Calculated properties

a learned potential, on a structure that the potential relaxed and DFT didn't gives Ag4S4O7 (#1) a volume by a learned potential, on a structure that it relaxed and DFT didn't of 15.39 Å³ per atom, a formation energy by a learned potential, on a structure that it relaxed and DFT didn't of -0.838 eV per atom and an energy above rivals by a learned potential, on a structure that it relaxed and DFT didn't of 38 meV per atom. a learned potential, on a structure that the potential relaxed and DFT didn't gives Hf9Ta5O12H10 (P-4m2) a volume by a learned potential, on a structure that it relaxed and DFT didn't of 10.38 Å³ per atom, a formation energy by a learned potential, on a structure that it relaxed and DFT didn't of -2.052 eV per atom and an energy above rivals by a learned potential, on a structure that it relaxed and DFT didn't of 85 meV per atom. a learned potential, on a structure that the potential relaxed and DFT didn't gives Au6AlSi (#1) a volume by a learned potential, on a structure that it relaxed and DFT didn't of 16.97 Å³ per atom, a formation energy by a learned potential, on a structure that it relaxed and DFT didn't of -0.010 eV per atom and an energy above rivals by a learned potential, on a structure that it relaxed and DFT didn't of 117 meV per atom. a learned potential, on a structure that the potential relaxed and DFT didn't predicts that Ni5Pd10B2 (I4/m) has a volume by a learned potential, on a structure that it relaxed and DFT didn't of 12.79 Å³ per atom, a formation energy by a learned potential, on a structure that it relaxed and DFT didn't of -0.101 eV per atom and an energy above rivals by a learned potential, on a structure that it relaxed and DFT didn't of 60 meV per atom. a learned potential, on a structure that the potential relaxed and DFT didn't gives La2RhSe (I41/amd) a volume by a learned potential, on a structure that it relaxed and DFT didn't of 27.06 Å³ per atom, a formation energy by a learned potential, on a structure that it relaxed and DFT didn't of -1.375 eV per atom and an energy above rivals by a learned potential, on a structure that it relaxed and DFT didn't of 95 meV per atom. a learned potential, on a structure that the potential relaxed and DFT didn't gives ScMn4Be8 (#139) a volume by a learned potential, on a structure that it relaxed and DFT didn't of 9.88 Å³ per atom, a formation energy by a learned potential, on a structure that it relaxed and DFT didn't of -0.158 eV per atom and an energy above rivals by a learned potential, on a structure that it relaxed and DFT didn't of 50 meV per atom. a learned potential, on a structure that the potential relaxed and DFT didn't gives NaSnSe (#164) a volume by a learned potential, on a structure that it relaxed and DFT didn't of 30.95 Å³ per atom, a formation energy by a learned potential, on a structure that it relaxed and DFT didn't of -0.733 eV per atom and an energy above rivals by a learned potential, on a structure that it relaxed and DFT didn't of 90 meV per atom. a learned potential, on a structure that the potential relaxed and DFT didn't gives ScNi4Be8 (I4/mmm) a volume by a learned potential, on a structure that it relaxed and DFT didn't of 9.73 Å³ per atom, a formation energy by a learned potential, on a structure that it relaxed and DFT didn't of -0.292 eV per atom and an energy above rivals by a learned potential, on a structure that it relaxed and DFT didn't of 81 meV per atom.